Computed values

r2SCAN on HSE06 geometries predicts that Al-site Y paired with an Al monovacancy in wurtzite aluminum nitride (charge -2, spin 1/2, about Cs symmetry, nucleus: N with 3 Al at 1.81 to 2.06 Å and 1 Y at 2.17 Å, 2.91 Å from the atom with the most spin) has a ¹⁴N nuclear quadrupole coupling constant of -1.09 MHz and a local spin population from Voronoi analysis of 0.058 electrons.